Within r²SCAN, Zn2(AsO4)(OH) in P-1 is found to have a C44 of 32.8 GPa, a C55 of 32.6 GPa, a C66 of 39.1 GPa, a C14 of 0.2 GPa, a C15 of 17.6 GPa and a C16 of 5.5 GPa.
C15H14O2 in P-1, no. 2 was studied in r²SCAN+rVV10, where its C44 equals 3.0 GPa, its C55 equals 7.6 GPa, its C66 equals 4.4 GPa, its C14 equals 0.0 GPa, its C15 equals -1.0 GPa and its C16 equals 0.0 GPa.
Within r²SCAN, ScMg2Pd in Cmcm, no. 63 is found to have a C44 of 31.8 GPa, a C55 of 54.2 GPa and a C66 of 27.5 GPa.
SrSnSe2 in Pmc2_1, no. 26 was studied in r²SCAN+rVV10, where its C11 equals 78.5 GPa, its C12 equals 39.1 GPa, its C13 equals 23.7 GPa, its C22 equals 63.9 GPa, its C23 equals 8.6 GPa and its C33 equals 75.4 GPa.
BaMg13 in Fm-3c, no. 226 was studied in r²SCAN, where its C11 equals 78.0 GPa, its C12 equals 11.5 GPa and its C44 equals 21.3 GPa.
CuC10N2H6I4Br2 in P-1, no. 2 was studied in r²SCAN+rVV10, where its C44 equals 6.6 GPa, its C55 equals 9.3 GPa, its C66 equals 5.8 GPa, its C14 equals -0.3 GPa, its C15 equals -7.6 GPa and its C16 equals -4.1 GPa.
Within r²SCAN, Ba5Sr4Ca3 in P-1, no. 2 is found to have a C24 of -0.4 GPa, a C25 of -0.2 GPa, a C26 of -1.2 GPa, a C34 of -1.0 GPa, a C35 of -0.5 GPa and a C36 of -2.5 GPa.
Within r²SCAN, Mg3Zr2TiN6 in C2/m is found to have a C46 of 37.7 GPa.
Within r²SCAN, Zr3Ge in P4_2/n, no. 86 is found to have a C16 of -1.1 GPa.
Within r²SCAN, Zr5O2N in C2/c, no. 15 is found to have a C44 of 118 GPa, a C55 of 113 GPa, a C66 of 103 GPa, a C15 of 5.3 GPa, a C25 of -4.1 GPa and a C35 of 4.6 GPa.
Zr8Co2Ni in C2/m, no. 12 was studied in r²SCAN, where its C46 equals 4.4 GPa.
Within r²SCAN, Ag2CuAuF6 in P-1, no. 2 is found to have a C11 of 95.2 GPa, a C12 of 48.1 GPa, a C13 of 71.4 GPa, a C22 of 58.9 GPa, a C23 of 40.8 GPa and a C33 of 81.6 GPa.